Simulation summary

At the r2SCAN+rVV10 level, a bilayer of ZrSSe (Se-Zr-S from the bottom) on SnS2 in AbC AbC stacking (sites lettered from the bottom, anions in capitals, strained to a common lattice) (remark: not checked against measurements) shows a valence band maximum at the Γ point with respect to the top-surface vacuum level of -6.141 eV, a wavefunction weight on layer 1 from the bottom at the valence band edge E_v of 0.00 %, a wavefunction weight on layer 2 from the bottom at the valence band edge E_v of 100 %, a conduction band minimum at M relative to the top vacuum level of -5.288 eV, a layer 1 character of the conduction-band minimum (bottom layer = 1) of 36 % and a layer 2 character of the conduction-band minimum (bottom layer = 1) of 64 %.

According to HSE06 on r2SCAN+rVV10 geometries, a bilayer of WSiGeN4 (N-Si-N-W-N-Ge-N from the bottom) in AbBcBbA CaAbAaC stacking (stacking listed bottom to top, anions in uppercase) (remark: not checked against measurements) has a valence band maximum at the Γ point with respect to the top-surface vacuum level of -5.843 eV, a wavefunction weight on layer 1 from the bottom at the valence band edge E_v of 1 %, a wavefunction weight on layer 2 from the bottom at the valence band edge E_v of 99 %, a CBM at K vs. vacuum (top surface) of -4.283 eV, a layer 1 character of the conduction-band minimum (bottom layer = 1) of 100 % and a layer 2 character of the conduction-band minimum (bottom layer = 1) of 0.00 %.